DFT results

According to HSE12, a neutral Ag vacancy (next to 7 Ag, 2 Au and 2 Sn) in Au3Ag7Sn (P3m1) (33-atom cell) has a DOS near E_F (about ±0.4 eV) of 0.226 states/eV per atom. According to r2SCAN meta-GGA, Ag20FeCu11 (I4mm) has a DOS near E_F (about ±0.4 eV) of 0.328 states/eV per atom, a spin polarization near E_F of -15.85 % and a highest spin moment of any atom of 3.151 μB. According to HSE06 hybrid DFT, a neutral Pt-site vacancy (11-fold site) in LaPt6Ga4 (P-6m2) (supercell of 33 atoms) has a DOS near E_F (about ±0.4 eV) of 0.331 states/eV per atom. According to LAK, a Ga-on-Al substitution (site 1 of 3) in Pt2NiAl3 (R3m) (1/12 substitution) has a DOS near E_F (about ±0.4 eV) of 0.472 states/eV per atom. According to r²SCAN+D3(BJ), a Sb-on-Sn substitution in HfTaSn2S8 (C2/m) (1/4 substitution) has a DOS near E_F (about ±0.4 eV) of 0.296 states/eV per atom. According to HISS, La5CoSn (P4/mmm) has a DOS near E_F (about ±0.4 eV) of 0.850 states/eV per atom. At the SCAN level, a neutral Ti-on-Ru antisite defect (next to 8 Ti) in Ti2Ru3IrAl2 (P4/mmm) (supercell of 32 atoms) shows a DOS near E_F (about ±0.4 eV) of 0.438 states/eV per atom. At the HSE06 hybrid DFT level, a Ca-on-Sr substitution in SrIrGe2 (C2/c) (1/8 substitution) shows a DOS near E_F (about ±0.4 eV) of 0.372 states/eV per atom. According to HSE06 hybrid DFT, FeCoSi (Pnma) has a DOS near E_F (about ±0.4 eV) of 0.314 states/eV per atom, a spin polarization near E_F of -38.17 % and a highest spin moment of any atom of 2.869 μB. At the DFT (PBEsol) level, TiPt4Se8Te2 (P3m1) shows a DOS near E_F (about ±0.4 eV) of 0.354 states/eV per atom and a highest spin moment of any atom of 0.000 μB. At the BLYP level, Mg substituting for Ni (4-fold site) in CuNi5Te8 (I-4m2) (1 in 10) shows a DOS near E_F (about ±0.4 eV) of 0.647 states/eV per atom. According to r2SCAN meta-GGA, Ru substituting for Rh in V2WRh (P4/mmm) (1 in 8) has a DOS near E_F (about ±0.4 eV) of 1.001 states/eV per atom. According to DFT (PBEsol), a neutral Mo-on-Ru antisite defect in Mo3Ru (Pm-3n) (supercell of 32 atoms) has a DOS near E_F (about ±0.4 eV) of 1.009 states/eV per atom. At the BEEF-vdW level, Pt substituting for Au in Sc3NiAu2 (P4/mmm) (1 in 8) shows a DOS near E_F (about ±0.4 eV) of 0.819 states/eV per atom. At the HSE06 hybrid DFT level, Nb substituting for Si in CsCl-type RuSi (Pm-3m) (1 in 16) shows a DOS near E_F (about ±0.4 eV) of 0.115 states/eV per atom. According to r2SCAN meta-GGA, Zr8Ga4B3C (R-3m) has a DOS near E_F (about ±0.4 eV) of 0.485 states/eV per atom and an E_mix (ref. Zr2GaC and Zr2GaB, both R-3m) of 1.131 meV atom⁻¹.